Rb2HfF6 [P-3m1]
functional: a fit to the RPA's screening (on r²SCAN's bands)
inverse range of the screening: 1.42 Å⁻¹